{"formula": "sublimation 1/2 Cd2(C7H14NS2)4(s) → CdC14H28N2S4(g) (C7H14NS2 has SMILES CC(C)N(C(=S)[S-])C(C)C)", "case": "molecular crystal, space group P21/c, Z = 2 in the primitive cell", "xc": "PBE0-D4//rev-vdW-DF2", "remark": "the same calculation in rev-vdW-DF2 missed its lab check on differences between like compounds", "static energy of sublimation ΔE_sub, phonons and molecular vibrations excluded [kJ/mol]": 167.3, "molar enthalpy of sublimation at T = 298 K [kJ/mol]": 164.0}
{"formula": "solid Fe(C5H7O3)3 (C5H7O3 has SMILES COC(=O)C=C(C)[O-])", "case": "molecular crystal, sp. gr. P1̄, Z(primitive) = 2, assumed isotypic with the Al analogue", "xc": "r2SCAN+rVV10//rev-vdW-DF2", "remark": "the same calculation in rev-vdW-DF2 missed its lab check on differences between like compounds", "static energy of sublimation ΔE_sub, phonons and molecular vibrations excluded [kJ/mol]": 149.2, "molar enthalpy of sublimation at T = 298 K [kJ/mol]": 144.6}
{"formula": "solid Ru(C7H9O2)3 (C7H9O2 has SMILES CC(=O)C1=C([O-])CCC1)", "case": "molecular crystal, sp. gr. P21/c, Z(primitive) = 4, assumed isotypic with the Al analogue", "xc": "PBE0-D4//rev-vdW-DF2", "remark": "the same calculation in rev-vdW-DF2 missed its lab check on differences between like compounds", "static energy of sublimation ΔE_sub, phonons and molecular vibrations excluded [kJ/mol]": 169.2, "enthalpy of sublimation at 298 K, estimated as the static sublimation energy minus 2RT [kJ/mol]": 164.3, "DFT-D4 dispersion term in the electronic sublimation energy [kJ/mol]": 180.7}
{"formula": "solid Ru(C20H28) (C20H28 has SMILES CC(C)(C)C([c-]1cccc1)C([c-]1cccc1)C(C)(C)C)", "case": "molecular crystal, space group Pbca, Z = 8", "xc": "rev-vdW-DF2", "remark": "this method missed its lab check on differences between like compounds; this functional's sublimation energies depend on the pseudopotentials", "static energy of sublimation ΔE_sub, phonons and molecular vibrations excluded [kJ/mol]": 128.1, "enthalpy of sublimation at 298 K, estimated as the static sublimation energy minus 2RT [kJ/mol]": 123.2, "intermolecular cohesive energy (molecules fixed in their crystal conformation) [kJ/mol]": 130.0, "ΔE_relax (isolated molecule, crystal geometry → optimized geometry) [kJ/mol]": -1.9}
{"formula": "solid Lu(C14H26NO2)3 (C14H26NO2 has SMILES COCCN=C(C=C([O-])C(C)(C)C)C(C)(C)C)", "case": "molecular crystal, sp. gr. P21/c, Z(primitive) = 4, assumed isotypic with the Er analogue", "xc": "rev-vdW-DF2", "remark": "this method missed its lab check on differences between like compounds; this functional's sublimation energies depend on the pseudopotentials", "static energy of sublimation ΔE_sub, phonons and molecular vibrations excluded [kJ/mol]": 190.4, "enthalpy of sublimation at 298 K, estimated as the static sublimation energy minus 2RT [kJ/mol]": 185.4, "intermolecular cohesive energy (molecules fixed in their crystal conformation) [kJ/mol]": 200.3, "ΔE_relax (isolated molecule, crystal geometry → optimized geometry) [kJ/mol]": -9.9}
{"formula": "sublimation 1/2 Os2(C5H4Me)2(CO)4(s) → OsC8H7O2(g)", "case": "molecular crystal, sp. gr. P21/c, Z(primitive) = 2, assumed isotypic with the Ru analogue", "xc": "r2SCAN+rVV10//rev-vdW-DF2", "remark": "the same calculation in rev-vdW-DF2 missed its lab check on differences between like compounds", "static energy of sublimation ΔE_sub, phonons and molecular vibrations excluded [kJ/mol]": 208.9, "molar enthalpy of sublimation at T = 298 K [kJ/mol]": 203.6}
{"formula": "solid Dy(hfac)3(C4H6N2)2 (C4H6N2 has SMILES Cn1ccnc1)", "case": "molecular crystal, space group C2/c, 2 formula units per primitive cell, an ordered model of a disordered crystal", "xc": "rev-vdW-DF2", "remark": "this method missed its lab check on differences between like compounds; the volume may be wrong, to judge by measurements; this functional's sublimation energies depend on the pseudopotentials", "static energy of sublimation ΔE_sub, phonons and molecular vibrations excluded [kJ/mol]": 165.8, "molar enthalpy of sublimation at T = 298 K [kJ/mol]": 158.9, "intermolecular cohesive energy (molecules fixed in their crystal conformation) [kJ/mol]": 181.2, "ΔE_relax (isolated molecule, crystal geometry → optimized geometry) [kJ/mol]": -15.4}
{"formula": "solid Mo(C13H28N3)(NtBu)2Cl (C13H28N3 has SMILES CC(C)N=C([N-]C(C)C)N(C(C)C)C(C)C)", "case": "molecular crystal, sp. gr. P1̄, Z(primitive) = 2, assumed isotypic with the W analogue", "xc": "r2SCAN-D4//rev-vdW-DF2", "remark": "the same calculation in rev-vdW-DF2 missed its lab check on differences between like compounds", "static energy of sublimation ΔE_sub, phonons and molecular vibrations excluded [kJ/mol]": 120.6, "enthalpy of sublimation at 298 K, estimated as the static sublimation energy minus 2RT [kJ/mol]": 115.6, "DFT-D4 dispersion term in the electronic sublimation energy [kJ/mol]": 84.3}